Calculated properties

wurtzite-type AlN with magnesium substituted on 8.33% and titanium on 8.33% of the cation sites, (0001) film, +3% biaxial strain, one Al₄₀Mg₄Ti₄N₄₈ SQS by DFT (r2SCAN) (remark: not checked against measurements) => static permittivity perpendicular to c (at fixed strain) 9.20, static permittivity along c (at fixed strain) 12.16
wurtzite-type GaN with scandium substituted on 12.5% of the cation sites, σ = 0, single SQS configuration, Ga₄₂Sc₆N₄₈ by DFT-LDA (remark: not checked against measurements) => static permittivity perpendicular to c (at fixed strain) 10.20, static permittivity along c (at fixed strain) 11.60